| Crystal | System | Functional | Remark | Harmonic frequency [1/cm] |
|---|---|---|---|---|
| α-cristobalite SiO2(101) with a single-silanol density of 4.9 nm⁻² | band of the Hf-O stretch of OH bonded to Hf (mixed with the bend of OH bonded to Hf; the higher in wavenumber of 2 such; one mode per cell) at the reacting site before the step Hf-O-H* + HfCl4 → Hf-O-HfCl3* + HCl (earlier: HfCl4 binds at O-H and loses Cl as HCl, then H2O replaces the grafted group's Cl with OH, releasing HCl (three times)), 1.6 nm² supercell | GGA-PBEsol | such values missed their lab check in r2SCAN+rVV10; less sure, as it couples to atoms that were held | 618 |